- lanthanum-doped Hf0.5Zr0.5O2 in the polar Pca2_1 phase, La on 6.25% of cation sites with compensating V_O on 1.56% of O sites, (111) film, in-plane biaxial strain +2%, a single quasi-random Hf15Zr15La2O63 configuration: r2SCAN+rVV10 (remark: not checked against measurements) unit-cell edge length a 5.323 angstrom, b 5.109 angstrom, lattice constant c 5.141 angstrom